Calculated properties

r2SCAN ΔSCF on r2SCAN+rVV10 geometries predicts that an N atom (bonded to H and 2 C, and to Al of the surface) of intact adsorbed HNMe2 on bare α-Al2O3(0001) (coverage 0.73 per nm²) has a binding energy E$_{b}$ of the nitrogen 1s level with respect to the vacuum level of the surface without adsorbates (calibrated to one measured line) of 406.33 eV.
GGA-PBEsol predicts that atomic H_ads on the (0001) face of ruthenium in P6$_{3}$/mmc, #194 (unreconstructed, with the A step (close-packed, with a square microfacet), on the vicinal (01-19) surface with terraces 10.5 Å wide on average, between A and B steps in turn, one H per 8.1 Å of step, with H at the step, in an fcc hollow, bonded to 1 Ru of the step's foot and 2 Ru of the terrace) has a vertical distance above the unrelaxed step edge of -1.07 Å, a lateral distance from the unrelaxed step edge (positive towards the lower terrace) of 3.13 Å and a nearest H–Ru separation of 1.86 Å.
HSE06 on r2SCAN geometries predicts that an O atom (bonded to 3 In and 1 Zn at 2.09 to 2.28 Å) in amorphous indium gallium zinc oxide with an atomic ratio of In:Ga:Zn = 4:1:1 (melt-quench model no. 4, without defects) (remark: such values missed their lab check; a learned potential made the glass) has an electric quadrupole coupling constant C_Q of the O-17 nucleus of 1.54 MHz.
r²SCAN predicts that Gd-doped wurtzite Al$_{0.75}$Sc$_{0.25}$N with Gd on 4.17% of cation sites (zero pressure, one Al$_{34}$Sc$_{12}$Gd$_{2}$N$_{48}$ SQS) (remark: not checked against measurements) has a lattice parameter a of 3.253 Å and a c-axis lattice parameter of 5.048 Å.
r²SCAN predicts that a periodically ordered alloy containing 1 Sc_Ga per 8 Ga lattice sites in gallium arsenide in F$\bar{4}$3m, #216 (cell formula Ga$_{7}$ScAs$_{8}$, SG F$\bar{4}$3m, charge 0, tensile axis [111], other σ$_{ij}$ = 0) has a transverse strain ε_[1$\bar{1}$0] under an applied tensile strain of 14.1% of -2.2 %, a transverse strain ε_[1$\bar{1}$0] under an applied tensile strain of 15% of -2.3 %, a transverse strain ε_[1$\bar{1}$0] under an applied tensile strain of 15.6% of -2.3 %, a transverse strain ε_[1$\bar{1}$0] under an applied tensile strain of 16.2% of -2.3 % and a transverse strain ε_[1$\bar{1}$0] under an applied tensile strain of 17.5% of -2.3 %.
harmonic transition-state theory on optB88-vdW//rev-vdW-DF2 predicts that dissociation of adsorbed SiCHCH$_{2}$ into CH$_{2}$CH* and Si* on Al-terminated θ-CuAl$_{2}$(001) (remark: the same calculation in rev-vdW-DF2 missed its lab check on barriers; the surface itself rearranges) has a log10(k$_{f}$/s⁻¹) at 200 °C of 7.3, a log10(k$_{f}$/s⁻¹) at 300 °C of 8.3, a log10(k$_{f}$/s⁻¹) at 400 °C of 9.1 and a log10 of the reverse rate coefficient in s⁻¹ per surface site at 300 °C, for unit coverages of the reacting species of 0.6.
PBEsol on r2SCAN geometries gives vacancy-assisted copper migration in zirconium nitride in Fm$\bar{3}$m, #225 (N-site substitutional–vacancy pair, vacancy also on the N site) (remark: not checked against measurements) a vacancy–solute binding energy, positive for attraction of 0.08 eV.
r2SCAN+rVV10 predicts that the reaction HfCl4 → HfCl3* + Cl* at a full inhibitor layer of butyl(dimethylamino)dimethylsilane (bound by SiMe2(nBu)(NMe2) → SiC8H20N* + ½ H2; 1.3 per nm²), less one molecule per cell, on pristine Cu(111) (cell footprint 1.48 nm²) (remark: not checked against measurements) has a transition-state energy relative to the separated reactants of -1.43 eV, an E$_{TS}$ − E$_{IS}$, with the adsorbed state as initial state (IS) of 0.11 eV, a change in transition-state energy on inhibition, inhibited minus uninhibited, most favourable site on each surface of -0.32 eV and a reaction energy with the products still adsorbed, referenced to the separated reactants of -1.49 eV.